[r2SCAN] W4AlGe (space group I422): calculated density = 15.20 g cm⁻³, nearest-neighbor distance averaged over all atoms = 2.567 Å, a-axis lattice constant = 6.057 Å, cell parameter along the c axis = 4.973 Å, mean W-site bond distance (CN = 15) = 2.963 Å
[M05-2X] lead cadmium sulfide PbCd5S6 (space group R3): calculated VBM–CBM gap = 3.82 eV
[r2SCAN] sodium strontium iridium hydride NaSrIrH6 (space group P3m1): formation enthalpy = -0.57 eV/atom
[optB88-vdW] ordered Ge0.5Si5.5C (space group R3m), uniaxial [0001] strain of -2.4%: N(E) within ~0.4 eV of EF = 0.082 states/eV per atom
[HSE06] MgHfNiZn (space group F-43m): bulk modulus B = 110 GPa
[TASK] strontium calcium cadmium sulfide SrCaCdS3 (space group C2/c): CBM effective mass = 0.42 m_e
[r2SCAN] La2Ge2Se (space group R-3m), at 4 GPa: a-axis lattice constant = 4.281 Å, cell parameter along the c axis = 23.35 Å, calculated density = 6.747 g cm⁻³, nearest-neighbor distance averaged over all atoms = 2.842 Å, minimum first-shell distance around Se = 3.080 Å, first-shell Se bond distance (max.) = 3.080 Å
[PBEsol] intermetallic VIrRh (space group P6_3/mmc) (remark: without LO-TO splitting): highest-frequency Γ mode without LO–TO splitting = 289 1/cm
[r2SCAN] Li2SrGeS4 (space group I-42m): formation enthalpy = -1.46 eV/atom
[BEEF-vdW] Ag2 La2 Si1 Sn1 (space group P3m1): atomic volume = 25.7 Å³ per atom
[B1WC] lithium vanadium telluride LiVTe2 (space group P6_3/mmc), biaxial ε∥ = +1%, (0001) plane: atomic volume = 20.8 Å³ per atom
[MVS] scandium niobium sulfide ScNbS4 (space group P2/c): calculated direct band gap = 0.646 eV
[HSEsol] intermetallic Sc2ZrTiAu8 (space group I4/mmm): calculated VBM–CBM gap = 0.00 eV
[r2SCAN] intermetallic MnIn (space group P6/mmm), uniaxial ε_[11-20] = +2%, ε⊥ = 0: net magnetization = 1.84 μ_B/atom
[HSE12s] intermetallic TaNb2Mo3 (space group Amm2): atomic volume = 16.5 Å³ per atom
[PBEsol] intermetallic AgPt2Cu (space group Pmmm): N(E) within ~0.2 eV of EF = 0.938 states/eV per atom, mean magnitude of the group velocity on the Fermi surface = 3.816 10⁵ m/s, Hill-averaged shear modulus GH = 46.23 GPa, polycrystalline Young's modulus (Hill) = 129.0 GPa, ν (Hill average) = 0.395, speed of sound (longitudinal, polycrystalline) = 4.083 km/s
[PBE0+SOC] Ca1 I1 N1 Sr1 (space group P-3m1), biaxial ε∥ = -1.5%, (0001) plane: calculated direct band gap = 3.669 eV
[PET-OMat-S (machine-learned potential)] C6 Mo1 Nb2 Ta1 Ti2 (space group C2) (remark: doubtful: the cell and its end members may not have kept one structure): formation energy referenced to the Imm2 phases of TiTaNbC3 and TiMoNbC3 = -4.536 meV per atom
[MACE-MPA-0 (machine-learned potential)] Mg1 O8 S2 Sr1 (space group R-3), biaxially strained by +3% in the (0001) plane, cell otherwise fixed: lowest zone-center optical phonon frequency (negative if imaginary) = -47.78 1/cm
[HISS] C2 N1 Nb1 Ta2 (space group Cm): calculated VBM–CBM gap = 0.00 eV
[r²SCAN+D3(BJ)] PdSe2Br6 (space group P-1): a-axis lattice constant = 4.595 Å, cell parameter along the b axis = 7.121 Å, cell parameter along the c axis = 8.902 Å, calculated density = 4.470 g cm⁻³, nearest-neighbor distance averaged over all atoms = 2.375 Å, minimum first-shell distance around Pd = 2.412 Å
[r2SCAN] Al4 Hg1 S1 Sb4 (space group R3m): lowest zone-center optical phonon frequency (negative if imaginary) = 21.23 1/cm
[HLE16] F1 Se1 Y1 (space group P-6m2): calculated VBM–CBM gap = 1.99 eV
[PET-MAD-S 1.6 (machine-learned potential)] strontium palladium oxide SrPdO3 (space group P6_3mc): Hill-averaged shear modulus GH = 26.26 GPa, polycrystalline Young's modulus (Hill) = 70.57 GPa, elastic modulus C11 = 128.9 GPa, elastic modulus C12 = 36.35 GPa, elastic modulus C13 = 28.87 GPa, elastic modulus C33 = 257.4 GPa